Computed values

1. CuSnSb in F-43m, (110) surface, 4.6 Å film: HSE06 (remark: doubtful) WF 4.6 eV
2. LaPdSi in I41md: r²SCAN enthalpy of formation -1.0 eV atom⁻¹
3. Ti2Se3 in No. 167: r²SCAN+D3(BJ)-ATM enthalpy of formation -1.3 eV atom⁻¹
4. Bi2Sb4Se4Te5 in No. 8: PET-OMAD-S+D3(BJ) (machine-learned potential) enthalpy of formation -0.2 eV atom⁻¹